At the r²SCAN level, Ta$_{7}$B$_{4}$C$_{4}$ (Immm) shows a plasma energy ħω_p of 4.07 eV, a √⟨v_F²⟩ of 6.26 ×10⁵ m/s, a resistivity–mean free path product (ρλ) of 20.0 ×10⁻¹⁶ Ω m², a minimum plasma frequency of 1.97 eV, a largest principal plasma frequency of 4.89 eV and a ρ$_{0λ}$ along the best axis of 13.8 ×10⁻¹⁶ Ω m².
At the r²SCAN level, CaMg7Al5 (Imm2) shows a plasma energy ħω_p of 5.04 eV, a √⟨v_F²⟩ of 7.32 ×10⁵ m/s, a resistivity–mean free path product (ρλ) of 15.1 ×10⁻¹⁶ Ω m², a minimum plasma frequency of 4.24 eV, a largest principal plasma frequency of 5.84 eV and a ρ$_{0λ}$ along the best axis of 12.0 ×10⁻¹⁶ Ω m².
At the r²SCAN+rVV10 level, RuAg$_{6}$Cl$_{12}$ (R$\bar{3}$) shows a plasma energy ħω_p of 0.69 eV, a √⟨v_F²⟩ of 1.32 ×10⁵ m/s, a resistivity–mean free path product (ρλ) of 153 ×10⁻¹⁶ Ω m², a minimum plasma frequency of 0.23 eV, a largest principal plasma frequency of 0.83 eV and a ρ$_{0λ}$ along the best axis of 108 ×10⁻¹⁶ Ω m².
At the r²SCAN level, ErHg3 (P63/mmc) shows a plasma energy ħω_p of 5.43 eV, a √⟨v_F²⟩ of 7.78 ×10⁵ m/s, a resistivity–mean free path product (ρλ) of 13.6 ×10⁻¹⁶ Ω m², a minimum plasma frequency of 5.17 eV, a largest principal plasma frequency of 5.55 eV and a ρ$_{0λ}$ along the best axis of 13.1 ×10⁻¹⁶ Ω m².
At the r²SCAN level, YMnGa (Pnma) shows a plasma energy ħω_p of 1.74 eV, a √⟨v_F²⟩ of 2.77 ×10⁵ m/s, a resistivity–mean free path product (ρλ) of 47.4 ×10⁻¹⁶ Ω m², a minimum plasma frequency of 1.65 eV, a largest principal plasma frequency of 1.82 eV and a ρ$_{0λ}$ along the best axis of 43.8 ×10⁻¹⁶ Ω m².
According to r²SCAN+rVV10, NbSe$_{3}$ (P2$_{1}$/m) has a plasma energy ħω_p of 1.26 eV, a √⟨v_F²⟩ of 2.77 ×10⁵ m/s, a resistivity–mean free path product (ρλ) of 94.6 ×10⁻¹⁶ Ω m², a minimum plasma frequency of 0.77 eV, a largest principal plasma frequency of 1.87 eV and a ρ$_{0λ}$ along the best axis of 48.6 ×10⁻¹⁶ Ω m².
According to r²SCAN, IrMo$_{4}$Nb$_{5}$ (P4/mmm) has a plasma energy ħω_p of 4.85 eV, a √⟨v_F²⟩ of 5.33 ×10⁵ m/s, a resistivity–mean free path product (ρλ) of 12.2 ×10⁻¹⁶ Ω m², a minimum plasma frequency of 4.03 eV, a largest principal plasma frequency of 5.21 eV and a ρ$_{0λ}$ along the best axis of 10.5 ×10⁻¹⁶ Ω m².
At the r²SCAN+rVV10 level, ThTe$_{2}$Cl$_{2}$ (C2/m) shows a plasma energy ħω_p of 3.15 eV, a √⟨v_F²⟩ of 7.93 ×10⁵ m/s, a resistivity–mean free path product (ρλ) of 44.3 ×10⁻¹⁶ Ω m², a minimum plasma frequency of 0.08 eV, a largest principal plasma frequency of 4.97 eV and a ρ$_{0λ}$ along the best axis of 20.7 ×10⁻¹⁶ Ω m².
At the r²SCAN level, In$_{4}$PdRh$_{3}$ (R$\bar{3}$m) shows a plasma energy ħω_p of 4.95 eV, a √⟨v_F²⟩ of 4.66 ×10⁵ m/s, a resistivity–mean free path product (ρλ) of 11.0 ×10⁻¹⁶ Ω m², a minimum plasma frequency of 4.68 eV, a largest principal plasma frequency of 5.08 eV and a ρ$_{0λ}$ along the best axis of 10.4 ×10⁻¹⁶ Ω m².
According to r²SCAN, Ta5W4Cr (P4/mmm) has a plasma energy ħω_p of 6.64 eV, a √⟨v_F²⟩ of 6.09 ×10⁵ m/s, a resistivity–mean free path product (ρλ) of 7.56 ×10⁻¹⁶ Ω m², a minimum plasma frequency of 5.60 eV, a largest principal plasma frequency of 7.11 eV and a ρ$_{0λ}$ along the best axis of 6.50 ×10⁻¹⁶ Ω m².
At the r²SCAN level, Zr3Co2PtAl3 (P-62m) shows a plasma energy ħω_p of 2.70 eV, a √⟨v_F²⟩ of 3.12 ×10⁵ m/s, a resistivity–mean free path product (ρλ) of 21.8 ×10⁻¹⁶ Ω m², a minimum plasma frequency of 1.80 eV, a largest principal plasma frequency of 3.93 eV and a ρ$_{0λ}$ along the best axis of 11.0 ×10⁻¹⁶ Ω m².
At the r²SCAN level, Y4RuPt3 (P4/mmm) shows a plasma energy ħω_p of 5.43 eV, a √⟨v_F²⟩ of 7.64 ×10⁵ m/s, a resistivity–mean free path product (ρλ) of 13.3 ×10⁻¹⁶ Ω m², a minimum plasma frequency of 5.08 eV, a largest principal plasma frequency of 6.08 eV and a ρ$_{0λ}$ along the best axis of 10.8 ×10⁻¹⁶ Ω m².
At the r²SCAN level, Nb$_{5}$ScC$_{6}$ (C2/m) shows a plasma energy ħω_p of 5.15 eV, a √⟨v_F²⟩ of 6.29 ×10⁵ m/s, a resistivity–mean free path product (ρλ) of 12.3 ×10⁻¹⁶ Ω m², a minimum plasma frequency of 4.74 eV, a largest principal plasma frequency of 5.75 eV and a ρ$_{0λ}$ along the best axis of 9.92 ×10⁻¹⁶ Ω m².
According to r²SCAN, ordered Ni$_{3}$Sn$_{0.2}$Ge$_{0.8}$ (P4/mmm) has a plasma energy ħω_p of 1.79 eV, a √⟨v_F²⟩ of 1.80 ×10⁵ m/s, a resistivity–mean free path product (ρλ) of 33.4 ×10⁻¹⁶ Ω m², a minimum plasma frequency of 1.53 eV, a largest principal plasma frequency of 1.90 eV and a ρ$_{0λ}$ along the best axis of 28.1 ×10⁻¹⁶ Ω m².
According to r²SCAN+U, BaSrCu$_{3}$CmO$_{7}$ (Pmm2) has a plasma energy ħω_p of 1.84 eV, a √⟨v_F²⟩ of 2.92 ×10⁵ m/s, a resistivity–mean free path product (ρλ) of 50.8 ×10⁻¹⁶ Ω m², a minimum plasma frequency of 0.23 eV, a largest principal plasma frequency of 3.04 eV and a ρ$_{0λ}$ along the best axis of 21.1 ×10⁻¹⁶ Ω m².
According to r²SCAN, Zn$_{6}$TaHf$_{2}$ (P6/mmm) has a plasma energy ħω_p of 3.71 eV, a √⟨v_F²⟩ of 3.88 ×10⁵ m/s, a resistivity–mean free path product (ρλ) of 14.8 ×10⁻¹⁶ Ω m², a minimum plasma frequency of 3.23 eV, a largest principal plasma frequency of 4.51 eV and a ρ$_{0λ}$ along the best axis of 10.3 ×10⁻¹⁶ Ω m².
According to r²SCAN, Sc3GeN (Pm-3m) has a plasma energy ħω_p of 4.06 eV, a √⟨v_F²⟩ of 4.30 ×10⁵ m/s and a resistivity–mean free path product (ρλ) of 12.9 ×10⁻¹⁶ Ω m².
According to r²SCAN, ScMgPd2Al4 (Amm2) has a plasma energy ħω_p of 4.65 eV, a √⟨v_F²⟩ of 6.25 ×10⁵ m/s, a resistivity–mean free path product (ρλ) of 15.1 ×10⁻¹⁶ Ω m², a minimum plasma frequency of 4.14 eV, a largest principal plasma frequency of 5.37 eV and a ρ$_{0λ}$ along the best axis of 11.9 ×10⁻¹⁶ Ω m².
At the r²SCAN level, GaAuSi (C2/m) shows a plasma energy ħω_p of 5.10 eV, a √⟨v_F²⟩ of 7.85 ×10⁵ m/s, a resistivity–mean free path product (ρλ) of 15.8 ×10⁻¹⁶ Ω m², a minimum plasma frequency of 4.10 eV, a largest principal plasma frequency of 6.05 eV and a ρ$_{0λ}$ along the best axis of 12.3 ×10⁻¹⁶ Ω m².
According to r²SCAN, Ag$_{2}$YCa (P4/mmm) has a plasma energy ħω_p of 5.49 eV, a √⟨v_F²⟩ of 6.25 ×10⁵ m/s, a resistivity–mean free path product (ρλ) of 10.8 ×10⁻¹⁶ Ω m², a minimum plasma frequency of 5.48 eV, a largest principal plasma frequency of 5.50 eV and a ρ$_{0λ}$ along the best axis of 10.8 ×10⁻¹⁶ Ω m².
According to r²SCAN, Sn$_{3}$Ti$_{4}$Sc$_{2}$N$_{3}$ (C2/c) has a plasma energy ħω_p of 3.16 eV, a √⟨v_F²⟩ of 3.25 ×10⁵ m/s, a resistivity–mean free path product (ρλ) of 17.4 ×10⁻¹⁶ Ω m², a minimum plasma frequency of 1.94 eV, a largest principal plasma frequency of 3.73 eV and a ρ$_{0λ}$ along the best axis of 12.7 ×10⁻¹⁶ Ω m².
According to r²SCAN+rVV10, SnAsSe4 (C2/m) has a plasma energy ħω_p of 2.63 eV, a √⟨v_F²⟩ of 4.07 ×10⁵ m/s, a resistivity–mean free path product (ρλ) of 30.9 ×10⁻¹⁶ Ω m², a minimum plasma frequency of 1.40 eV, a largest principal plasma frequency of 3.56 eV and a ρ$_{0λ}$ along the best axis of 18.7 ×10⁻¹⁶ Ω m².
According to r²SCAN, AlLa$_{2}$Ge$_{2}$ (C2/m) has a plasma energy ħω_p of 2.01 eV, a √⟨v_F²⟩ of 3.58 ×10⁵ m/s, a resistivity–mean free path product (ρλ) of 46.8 ×10⁻¹⁶ Ω m², a minimum plasma frequency of 1.81 eV, a largest principal plasma frequency of 2.27 eV and a ρ$_{0λ}$ along the best axis of 37.0 ×10⁻¹⁶ Ω m².
According to r²SCAN, Sn$_{2}$ZnEr (P4/nmm) has a plasma energy ħω_p of 5.37 eV, a √⟨v_F²⟩ of 8.27 ×10⁵ m/s, a resistivity–mean free path product (ρλ) of 15.1 ×10⁻¹⁶ Ω m², a minimum plasma frequency of 4.13 eV, a largest principal plasma frequency of 5.89 eV and a ρ$_{0λ}$ along the best axis of 13.0 ×10⁻¹⁶ Ω m².
According to r²SCAN, Nb$_{5}$Si$_{2}$Sb (I4/mcm) has a plasma energy ħω_p of 4.06 eV, a √⟨v_F²⟩ of 4.77 ×10⁵ m/s, a resistivity–mean free path product (ρλ) of 14.9 ×10⁻¹⁶ Ω m², a minimum plasma frequency of 3.93 eV, a largest principal plasma frequency of 4.33 eV and a ρ$_{0λ}$ along the best axis of 13.5 ×10⁻¹⁶ Ω m².
According to r²SCAN, P (Imma) has a plasma energy ħω_p of 4.09 eV, a √⟨v_F²⟩ of 11.8 ×10⁵ m/s, a resistivity–mean free path product (ρλ) of 37.5 ×10⁻¹⁶ Ω m², a minimum plasma frequency of 2.15 eV, a largest principal plasma frequency of 5.93 eV and a ρ$_{0λ}$ along the best axis of 19.4 ×10⁻¹⁶ Ω m².
At the r²SCAN level, Sn$_{2}$RhMg (Cmcm) shows a plasma energy ħω_p of 4.38 eV, a √⟨v_F²⟩ of 6.83 ×10⁵ m/s, a resistivity–mean free path product (ρλ) of 18.8 ×10⁻¹⁶ Ω m², a minimum plasma frequency of 3.65 eV, a largest principal plasma frequency of 5.05 eV and a ρ$_{0λ}$ along the best axis of 14.2 ×10⁻¹⁶ Ω m².
At the r²SCAN level, Ir$_{12}$Ba$_{2}$Si$_{7}$ (P$\bar{6}$) shows a plasma energy ħω_p of 2.10 eV, a √⟨v_F²⟩ of 2.62 ×10⁵ m/s, a resistivity–mean free path product (ρλ) of 31.2 ×10⁻¹⁶ Ω m², a minimum plasma frequency of 1.58 eV, a largest principal plasma frequency of 2.86 eV and a ρ$_{0λ}$ along the best axis of 17.3 ×10⁻¹⁶ Ω m².
At the r²SCAN level, AlRuZrSc (P4mm) shows a plasma energy ħω_p of 1.72 eV, a √⟨v_F²⟩ of 2.80 ×10⁵ m/s, a resistivity–mean free path product (ρλ) of 51.2 ×10⁻¹⁶ Ω m², a minimum plasma frequency of 1.68 eV, a largest principal plasma frequency of 1.81 eV and a ρ$_{0λ}$ along the best axis of 46.5 ×10⁻¹⁶ Ω m².
At the r²SCAN level, CuZrSc (I4mm) shows a plasma energy ħω_p of 3.25 eV, a √⟨v_F²⟩ of 2.71 ×10⁵ m/s, a resistivity–mean free path product (ρλ) of 15.1 ×10⁻¹⁶ Ω m², a minimum plasma frequency of 2.25 eV, a largest principal plasma frequency of 3.65 eV and a ρ$_{0λ}$ along the best axis of 12.1 ×10⁻¹⁶ Ω m².
According to r²SCAN, CuRhMg$_{3}$ (Cmcm) has a plasma energy ħω_p of 5.75 eV, a √⟨v_F²⟩ of 7.58 ×10⁵ m/s, a resistivity–mean free path product (ρλ) of 11.8 ×10⁻¹⁶ Ω m², a minimum plasma frequency of 4.72 eV, a largest principal plasma frequency of 6.24 eV and a ρ$_{0λ}$ along the best axis of 9.70 ×10⁻¹⁶ Ω m².
According to r²SCAN, Co$_{2}$Y$_{3}$ (Cmmm) has a plasma energy ħω_p of 1.67 eV, a √⟨v_F²⟩ of 2.39 ×10⁵ m/s, a resistivity–mean free path product (ρλ) of 46.7 ×10⁻¹⁶ Ω m², a minimum plasma frequency of 1.45 eV, a largest principal plasma frequency of 1.95 eV and a ρ$_{0λ}$ along the best axis of 37.7 ×10⁻¹⁶ Ω m².